Computed values

DFT (r2SCAN) gives Ti3AuO (space group Pm-3m) a magnitude of ms(Ti) with SOC of 0.40 Bohr magnetons and a net spin moment with SOC of 1.90 μB per formula unit.
DFT (r2SCAN) gives Dy2Rh3Si5 (space group C2/c) a real relative permittivity (n² − k²) at 633 nm of 4.4 and an ε2 at 633 nm of 16.
hybrid DFT (HSE06) predicts that ordered Rb0.5K0.5SbS2 (space group C2) has a calculated Eg (direct) of 2.40 eV, a calculated band gap including spin-orbit coupling of 2.26 eV and a calculated lowest direct energy gap with spin–orbit effects of 2.26 eV.
DFT (r2SCAN) predicts that Cm(OH)2Br (space group P21/m) has an energy offset ΔE to the next same-spin valence band of 0.04 eV.
DFT (r2SCAN) predicts that Na3TlAt4 (space group Cmmm) has a r2SCAN-calculated gap in the absence of spin-orbit effects of 3.04 eV.
DFT (r2SCAN) predicts that Li2BeTiO4 (space group I-4) has a density of states effective mass for electrons of 19 mₑ, a CB effective density of states at 300 K of 2.1e+21 cm⁻³, a spacing of the two lowest CBs of 0.07 eV, a hole mass of 4.7 mₑ, an effective hole mass for density of states calculations of 10 mₑ and an effective DOS Nv (T = 300 K) of 7.9e+20 cm⁻³.
DFT (r2SCAN) gives MnGa2Se4 (space group I-4) a conduction-band effective mass parallel to the ab plane of 0.40 mₑ and an electron effective mass along the c axis of 0.48 mₑ.
r²SCAN+rVV10 predicts that ordered Mg0.5Cd0.5Se (space group Pmc21) has a bulk modulus of 52 GPa.
r²SCAN+U+rVV10 gives MnAl2Br2Cl6 (space group C2/m) a number of electrons in occupied 3d states per Mn atom of 5.2, an occupied Mn 3d band centre relative to the VBM of -2.81 eV, a number of electrons in occupied 3p states per Al atom of 1.5, a number of electrons in occupied 4p states per Br atom of 5.4, an occupied Br 4p band centre relative to the VBM of -1.58 eV and a number of electrons in occupied 3p states per Cl atom of 5.5.
DFT (r2SCAN) predicts that LaPd12 (space group I4/mmm) has a shear modulus G of 41.9 GPa, an E-modulus of 115 GPa, a ν of 0.38, a theoretical density of 10.9 g/cm^3, a bulk modulus of 157 GPa and a universal anisotropy index A^U of 0.47.
In the lab, SiC (R3m) shows a density of 3.218 g/cm³ (51R, 300 K). In the lab, SiC (alpha, P63mc) shows a Young's modulus of 483 GPa (single crystal, whisker, along its axis). In the lab, SiC (cubic, F-43m) shows a bulk modulus of 210 GPa (293 K, polycrystal average from single-crystal data). In the lab, SiC (phase not stated) shows a shear modulus of 187 GPa (ceramic) and a Poisson's ratio of 0.17 (single crystal). DFT (r2SCAN) predicts that 51R-SiC has a shear modulus G of 202 GPa, an E-modulus of 468 GPa, a ν of 0.16, a theoretical density of 3.22 g/cm^3, a bulk modulus of 228 GPa and a universal anisotropy index A^U of 0.12.
DFT (r2SCAN) gives Nb2Fe5GeB2 (space group P4/mbm) a free-carrier plasma frequency of 1.96 eV, a r.m.s. Fermi speed of 2.00 ×10⁵ m/s, a λ × ρ0 of 27.9 ×10⁻¹⁶ Ω m², an ωp,min of 1.42 eV, a max. plasma freq. of 2.74 eV and a product of bulk resistivity and mean free path (ρ0λ) along the optimal axis of 14.5 ×10⁻¹⁶ Ω m².
DFT (r2SCAN) gives Bi4MgO8 (space group P1) a second-order elastic constant C24 of -29.3 GPa, a second-order elastic constant C25 of -7.0 GPa, a second-order elastic constant C26 of 1.8 GPa, a second-order elastic constant C34 of 1.2 GPa, a second-order elastic constant C35 of -6.3 GPa and a second-order elastic constant C36 of 6.0 GPa.
DFT (r2SCAN) gives orthorhombic GdScO3 a second-order elastic constant C11 of 326 GPa, a second-order elastic constant C12 of 122 GPa, a second-order elastic constant C13 of 130 GPa, a second-order elastic constant C22 of 249 GPa, a second-order elastic constant C23 of 115 GPa and a second-order elastic constant C33 of 298 GPa.
r²SCAN+U+rVV10 gives Mg5FeCl12 (space group C2/m) a net spin moment of 0.2 Bohr magnetons per atom.
r²SCAN+rVV10 predicts that Sn5Te6 (space group C2/m) has a second-order elastic constant C11 of 62.5 GPa, a second-order elastic constant C12 of 24.2 GPa, a second-order elastic constant C13 of 31.2 GPa, a second-order elastic constant C22 of 59.6 GPa, a second-order elastic constant C23 of 29.6 GPa and a second-order elastic constant C33 of 53.9 GPa.
DFT (r2SCAN) gives MgTiNiPt (space group F-43m) a magnitude of ms(Ni) with SOC of 0.64 Bohr magnetons.
DFT (r2SCAN) predicts that Pt7Cu (space group Fm-3m) has a free-carrier plasma frequency of 7.14 eV, a r.m.s. Fermi speed of 4.85 ×10⁵ m/s and a λ × ρ0 of 5.19 ×10⁻¹⁶ Ω m².
hybrid DFT (HSE06) gives NaCaHCl2 (space group P4/nmm) a calculated Eg (direct) of 5.28 eV and a calculated band gap including spin-orbit coupling of 5.28 eV.
DFT (r2SCAN) gives Cu4Au3Al4 (space group I4/mmm) a width of the photon-energy range with hyperbolic dispersion of 0.00 eV and a mean ε2 over 800–2500 nm (interband only, no Drude term) of 34.
r²SCAN shifted to the HSE06 gap predicts that AgTeO4 (space group Pca21) has a n(0) of 2.60, an ion-clamped dielectric constant of 6.77, an index of refraction at 589 nm of 4.08, a Δn (long-wavelength limit) of 0.325, a birefringence value (Δn) at λ = 589 nm of 1.533 and a direct absorption onset at α = 1 μm⁻¹ of 1.91 eV.
DFT (r2SCAN) gives Ru2PdGa3 (space group Cmmm) an imaginary part of the interband dielectric function at 3 eV of 13 and an imaginary part of the interband dielectric function at 5 eV of 6.8.
r²SCAN+U predicts that NaFe4Mo5O20 (space group P-1) has a highest spin moment in any atom-centred sphere of 3.98 Bohr magnetons.
DFT (r2SCAN) predicts that C6H20N4Si (space group P-1) has a r2SCAN-calculated gap in the absence of spin-orbit effects of 4.19 eV.